Computed values

| Compound | Symmetry | Case | Functional | Remark | Result |
|---|---|---|---|---|---|
| isolated Pt adatom on graphene under 1.5% biaxial tensile strain | - | - | DFT (PBEsol) | the same calculation in r2SCAN+rVV10 missed its lab check on barriers | adatom migration barrier for hopping in the most favorable direction 0.155 eV |
| BHI2 on Mo(111) | - | - | r²SCAN+rVV10//rev-vdW-DF2 | the same calculation in rev-vdW-DF2 missed its lab check; some starts fell apart, so it may be short-lived | energy of adsorption (negative = exothermic) -1.52 eV; energy of formation from HI(g), BH3(g) and H2(g) -2.78 eV |
| alpha-quartz germania | P3_121, no. 152 | nitrogen–yttrium defect pair (N_{O}–Y_{Ge}), charge 0, spin 1, about C1 symmetry | DD-PBE0 on HSE06 geometries | such values missed their lab check; not corrected for spin contamination; values under 150 MHz may be the supercell's | ZFS parameter D (spin-spin only) 52628 MHz; magnitude of the zero-field splitting parameter E (spin-spin contribution only) 75 MHz |
| Ta (tantalum metal) | Im-3m, no. 229 | sulfur interstitial (S_{i}), under 1 bar of S2, if no compound forms | PBEsol on rescaled r²SCAN geometries | not checked against measurements; beyond the dilute limit, so only a formal value | log₁₀ solubility of S (S/host atomic ratio) at 100 °C 7.7; log₁₀ solubility of S (S/host atomic ratio) at 400 °C 2.1; log₁₀ solubility of S (S/host atomic ratio) at 800 °C -0.4 |
| amorphous Al2O3/amorphous InGaZnO4 heterostructure | - | O atom (bonded to 3 In at 2.06 to 2.19 Å and 1 Zn at 2.13 Å; 3.3 Å from the defect's centre; 5.1 Å into the amorphous InGaZnO4 from the interface) at an O vacancy with added N (charge -1; 2.5 Å into the amorphous InGaZnO4 from the interface) in a stack | HSE06 ΔSCF | atoms' shifts narrowly missed their lab check; one small model of the interface; includes a wider rearrangement of the stack | O 1s core-level shift (CLS) referenced to the same atom in the defect-free cell 0.04 eV |
| an isolated pair of neutral La and Pb atoms | - | lowest electronic state found, relative to the separate atoms | scalar-relativistic MP2 | not checked against measurements | pair interaction energy at an interatomic distance of 1.1 Å 251.1 eV |
| amorphous Ga-Zn oxide (Ga:Zn = 5:1) | - | O atom (bonded to 3 Ga; 3.98 Å from the defect) at interstitial H (charge -1; as a hydroxyl; nearest metals Ga at 2.3 Å, Ga at 2.5 Å, Ga at 2.6 Å, Zn at 2.7 Å and Ga at 2.9 Å) | r2SCAN meta-GGA | such values missed their lab check; a learned potential made the glass; metals trap two of the electrons | C_Q (e²qQ/h) of ¹⁷O 6.19 MHz; quadrupole asymmetry parameter η 0.38 |
| amorphous In-Ga-Zn oxide (In:Ga:Zn = 2:1:2) | - | In atom (neighbours O at 2.02, 2.13, 2.14, 2.16 and 2.42 Å; nearest metal Zn at 3.17 Å), defect-free, quenched sample 7 | LAK ΔSCF on r²SCAN geometries | not checked against measurements; a learned potential made the glass | ΔBE(In 3d) relative to the In mean in the defect-free film 0.15 eV |